Within harmonic transition-state theory on optB88-vdW//rev-vdW-DF2, the reaction MoO(acac)2(OH)* + H* → MoO(acac)2* + H2O* on Mo(111) (acac: acetylacetonate) (remark: the same calculation in rev-vdW-DF2 missed its lab check on barriers; close to its periodic image, so may depend on the cell's size; the barrier may be far too high, as the path may not begin at the reactant's lowest pose; only an estimate, as no saddle converged) is found to have a log10(kf/s⁻¹) at 200 °C, per site at unit coverages of -16.8, a log10(kf/s⁻¹) at 300 °C, per site at unit coverages of -11.6 and a log10(kf/s⁻¹) at 400 °C, per site at unit coverages of -7.9.
Within PBEsol, the band of the Hf-O stretch of O bonded to Ga and Hf (mixed with the Ga-O stretch of O bonded to Ga and Hf; one mode per cell) at the reacting site after the step O-H* + HfCl4 → O-HfCl3* + HCl on amorphous InGaZnO4 with 6.9 OH per nm² (1.2 nm² cell) (remark: not checked against measurements; one small patch, and a learned potential made the glass; the product may have lower forms; rough, from few k-points) is found to have an infrared band strength per cell, summed over the two in-plane axes of 200 km/mol.
Within r²SCAN, Sc diffusion by exchange with a vacancy in cubic AuAl2 in Fm-3m (on Al's site, paired with a vacancy of Al) (remark: not checked against measurements; activation energies built on it missed their lab check) is found to have a 3D migration barrier of 1.09 eV and a highest saddle-point energy for solute jumps, relative to the most stable solute–vacancy pair of 0.51 eV.
Within optB86b-vdW on r2SCAN geometries, Cu migration by the vacancy mechanism in ScAl in Pm-3m (on Sc's site, paired with a vacancy of Sc) (remark: not checked against measurements; the whole cell distorts, so it may depend on the cell's size; an upper bound; activation energies built on it missed their lab check) is found to have a 3D migration barrier of 1.64 eV and a highest saddle-point energy for solute jumps, relative to the most stable solute–vacancy pair of 1.03 eV.